When tungsten on the hafnium site paired with sulfur on the oxygen site in baddeleyite-type HfO2 (charge state +2, at the O site coordinated by 3 Hf at 2.04–2.14 Å) is calculated with DFT-r2SCAN, the O Bader charge averaged over 2 atoms located 2.1 Å from the center of the defect is -1.26 e, the q_Bader(O) for one atom 2.2 Å from the defect center (lower of 2 distinct values at this distance) is -1.27 e, the net Bader charge of one oxygen atom located 2.2 Å from the center of the defect, for the higher-valued of 2 kinds of site there is -1.15 e, the Bader charge of one O atom 2.8 Å from the defect center is -1.24 e, the Hf Bader charge averaged over 2 atoms located 3.0 Å from the center of the defect is 2.62 e and the Bader charge of one O atom 3.0 Å from the defect center is -1.25 e.

When an extra Ir atom in amorphous TiSi2O6 (charge +2, Fermi level at mid-gap, mean over cells' lowest sites) is calculated with r2SCAN+rVV10 on r2SCAN geometries (remark: not checked against measurements; a learned potential made the glass; the glass settled further in some cells), the solution energy relative to bulk Ir is 3.55 eV and the solution energy relative to a free Ir atom is -4.03 eV.

When a substitutional silicon atom paired with a substitutional beryllium atom in diamond (C) (ground-state configuration in each charge state) is calculated with DFT-HSE06, the hydrostatic strain-induced shift in formation energy for charge state q = 0 at ΔV/V = -1.5% is 378 meV, the hydrostatic strain-induced shift in formation energy for charge state q = 0 at ΔV/V = +1.5% is -376 meV, the strain-induced change in formation energy of the defect in charge state 0, most favourable orientation, (001) biaxial strain of -2% is 852 meV, the strain-induced change in formation energy of the defect in charge state 0, most favourable orientation, (001) biaxial strain of +2% is -919 meV, the change in defect formation energy at -1% strain under uniaxial stress along [110] for charge state 0, most favorable orientation is 80 meV and the change in defect formation energy at +1% strain under uniaxial stress along [110] for charge state 0, most favorable orientation is -344 meV.

When Cr on Si's site at the Si core of the Lomer edge dislocation in SiC (F-43m) (Burgers vector 1/2⟨110⟩, line along ⟨110⟩, glide plane (001), core structure: 5/7 ring, one defect per 12.3 Å of line) is calculated with DFT-r2SCAN (remark: the crystal between the cell's cores is strongly sheared), the Cr nearest-neighbour distance at the dislocation core (q = 0) is 1.98 Å, the Löwdin Q(Cr), core site, charge state 0 is 1.11 e, the local magnetic moment of Cr at the dislocation core, charge state 0 (Hirshfeld partitioning) is 2.12 μ_B, the distance from the dislocation core center to the most stable site, q = 0 is 1.9 Å and the excess Voronoi cell volume in the defect-free core at its preferred segregation site (charge state 0) is 14.5 %.